| compound | space group | system | theory | remark | result |
|---|---|---|---|---|---|
| zinc-blende ZnS | F-43m | Ag on Zn's site next to Na on Zn's site, in its lowest form at each charge | hybrid DFT (HSE06) | not checked against measurements | transition level above the valence band top at a hydrostatic volume change of -1.5% (0/-1) 0.828 eV; transition level above the valence band top at a hydrostatic volume change of +1.5% (0/-1) 0.878 eV; transition level above the valence band top at -2% biaxial strain in the (001) plane in the most favourable orientation (0/-1) 0.872 eV; transition level above the valence band top at +2% biaxial strain in the (001) plane in the most favourable orientation (0/-1) 0.821 eV; transition level above the valence band top at -1% strain under uniaxial stress along [110] in the most favourable orientation (0/-1) 0.843 eV; transition level above the valence band top at +1% strain under uniaxial stress along [110] in the most favourable orientation (0/-1) 0.851 eV |
| zinc-blende gallium arsenide | - | complex formed by an arsenic-on-gallium antisite and a substitutional carbon impurity at the arsenic site (As_{Ga}–C_{As}), lowest-energy configuration for each charge state | hybrid DFT (HSE06) | - | transition level above the valence band top at a hydrostatic volume change of -1.5% (0/-1) 1.039 eV; transition level above the valence band top at a hydrostatic volume change of +1.5% (0/-1) 0.978 eV; transition level above the valence band top at -2% biaxial strain in the (001) plane in the most favourable orientation (0/-1) 0.949 eV; transition level above the valence band top at +2% biaxial strain in the (001) plane in the most favourable orientation (0/-1) 0.795 eV; transition level above the valence band top at -1% strain under uniaxial stress along [110] in the most favourable orientation (0/-1) 0.952 eV; transition level above the valence band top at +1% strain under uniaxial stress along [110] in the most favourable orientation (0/-1) 0.934 eV |
| beta-Si3N4 | P63/m | Hf on Si's site next to interstitial O, in its lowest form at each charge | hybrid DFT (HSE06) | not checked against measurements | transition level above the valence band top at a hydrostatic volume change of -1.5% (0/-2) 2.328 eV; transition level above the valence band top at a hydrostatic volume change of +1.5% (0/-2) 2.314 eV; transition level above the valence band top at +2% biaxial strain in the (001) plane (0/-2) 2.221 eV; transition level above the valence band top at -1% strain under uniaxial stress along [100] in the most favourable orientation (0/-2) 2.293 eV; transition level above the valence band top at +1% strain under uniaxial stress along [100] in the most favourable orientation (0/-2) 2.271 eV |
| θ-Al2O3 | C2/m | Hf on Al's site next to a vacancy of O, in its lowest form at each charge | hybrid DFT (HSE06) | the supercell may bias an open shell's anisotropy; not checked against measurements | transition level above the valence band top at a hydrostatic volume change of -1.5% (+1/0) 4.499 eV; transition level above the valence band top at a hydrostatic volume change of +1.5% (+1/0) 4.525 eV; transition level above the valence band top at -2% biaxial strain in the (001) plane (+1/0) 4.572 eV; transition level above the valence band top at +2% biaxial strain in the (001) plane (+1/0) 4.468 eV; transition level above the valence band top at -1% strain under uniaxial stress along [100] (+1/0) 4.484 eV; transition level above the valence band top at +1% strain under uniaxial stress along [100] (+1/0) 4.540 eV |